Computed values

Compound  Space group  Functional  Result
CaMg₈Ni₄  I4/mmm, #139  r2SCAN meta-GGA  partial DOS of Ca 3d states at E_F per eV and Ca atom 0.67; partial DOS of Ni 3d states at E_F per eV and Ni atom 0.44
LaIrIn₂Bi  P4/mmm, #123  r2SCAN+rVV10  partial DOS of La 5d states at E_F per eV and La atom 0.30; partial DOS of La 4f states at E_F per eV and La atom 0.094; partial DOS of Ir 5d states at E_F per eV and Ir atom 0.19; partial DOS of In 5s states at E_F per eV and In atom 0.17; partial DOS of In 5p states at E_F per eV and In atom 0.39; partial DOS of Bi 6s states at E_F per eV and Bi atom 0.019
Ba₇Ru₄O₁₅Br₂  R3̄m, #166  r2SCAN meta-GGA  partial DOS of Ba 5d states at E_F per eV and Ba atom 0.007; partial DOS of Ru 4d states at E_F per eV and Ru atom 0.37; partial DOS of O 2p states at E_F per eV and O atom 0.043; partial DOS of Br 4p states at E_F per eV and Br atom 0.00
Y₃ReB₇  Cmcm, #63  r2SCAN meta-GGA  partial DOS of Y 4d states at E_F per eV and Y atom 0.37; partial DOS of Re 5d states at E_F per eV and Re atom 1.10; partial DOS of B 2p states at E_F per eV and B atom 0.13
LaRuPdSi₂  I4̄m2, #119  r2SCAN meta-GGA  partial DOS of La 5d states at E_F per eV and La atom 0.74; partial DOS of La 4f states at E_F per eV and La atom 0.079; partial DOS of Ru 4d states at E_F per eV and Ru atom 0.71; partial DOS of Pd 4d states at E_F per eV and Pd atom 0.23; partial DOS of Si 3p states at E_F per eV and Si atom 0.27
LaFe₂Ge₂  I4/mmm, #139  r2SCAN meta-GGA  partial DOS of La 5d states at E_F per eV and La atom 0.39; partial DOS of La 4f states at E_F per eV and La atom 0.082; partial DOS of Fe 3d states at E_F per eV and Fe atom 0.87; partial DOS of Ge 4s states at E_F per eV and Ge atom 0.017; partial DOS of Ge 4p states at E_F per eV and Ge atom 0.18
Co₃Pd  I4/mmm, #139  r2SCAN meta-GGA  partial DOS of Co 3d states at E_F per eV and Co atom 0.62; partial DOS of Pd 4d states at E_F per eV and Pd atom 0.22
Fe₂B  Fddd, #70  r2SCAN meta-GGA  partial DOS of Fe 3d states at E_F per eV and Fe atom 0.68; partial DOS of B 2p states at E_F per eV and B atom 0.14
MgTi₂Co₂Ir₂Al  P4̄m2, #115  r2SCAN meta-GGA  partial DOS of Ti 3d states at E_F per eV and Ti atom 0.36; partial DOS of Co 3d states at E_F per eV and Co atom 0.27; partial DOS of Ir 5d states at E_F per eV and Ir atom 0.20; partial DOS of Al 3p states at E_F per eV and Al atom 0.16
Yb₂RhRuO₆  C2/m, #12  r2SCAN meta-GGA  partial DOS of Yb 5d states at E_F per eV and Yb atom 0.044; partial DOS of Yb 4f states at E_F per eV and Yb atom 3.23; partial DOS of Rh 4d states at E_F per eV and Rh atom 0.27; partial DOS of Ru 4d states at E_F per eV and Ru atom 0.95; partial DOS of O 2p states at E_F per eV and O atom 0.11
Sc5Ni4In  P4/mmm  r2SCAN meta-GGA  partial DOS of Sc 3d states at E_F per eV and Sc atom 0.58; partial DOS of Ni 3d states at E_F per eV and Ni atom 0.45; partial DOS of In 5s states at E_F per eV and In atom 0.027; partial DOS of In 5p states at E_F per eV and In atom 0.30
CaRu₂PN  Cmcm, #63  r2SCAN meta-GGA  partial DOS of Ca 3d states at E_F per eV and Ca atom 0.16; partial DOS of Ru 4d states at E_F per eV and Ru atom 0.57; partial DOS of P 3p states at E_F per eV and P atom 0.10; partial DOS of N 2p states at E_F per eV and N atom 0.17
Sr3Rh4As4  I-43m  r2SCAN meta-GGA  partial DOS of Sr 4d states at E_F per eV and Sr atom 0.41; partial DOS of Rh 4d states at E_F per eV and Rh atom 1.23; partial DOS of As 4s states at E_F per eV and As atom 0.036; partial DOS of As 4p states at E_F per eV and As atom 0.63
TiCoIr₂  P4/mmm, #123  r2SCAN meta-GGA  partial DOS of Ti 3d states at E_F per eV and Ti atom 0.40; partial DOS of Co 3d states at E_F per eV and Co atom 0.95; partial DOS of Ir 5d states at E_F per eV and Ir atom 0.59
Hf₃NiCu₂Al₃  P6̄2m, #189  r2SCAN meta-GGA  partial DOS of Hf 5d states at E_F per eV and Hf atom 0.68; partial DOS of Ni 3d states at E_F per eV and Ni atom 0.21; partial DOS of Cu 3d states at E_F per eV and Cu atom 0.15; partial DOS of Al 3p states at E_F per eV and Al atom 0.22
Mg₁₄ZrNi  P6̄m2, #187  r2SCAN meta-GGA  partial DOS of Zr 4d states at E_F per eV and Zr atom 1.43; partial DOS of Ni 3d states at E_F per eV and Ni atom 0.47